Computed values

Q: What does SCAN give for LaFeSi3 (I4mm) (-4.5% uniaxial strain along [110])?
A: The density of states within about 0.2 eV of the Fermi level is 0.434 states/eV per atom.

Q: What does WC give for the Au-Cd-Sn-Bi compound AuCd₂SnBi (P3m1)?
A: The density of states within about 0.2 eV of the Fermi level is 0.472 states/eV per atom.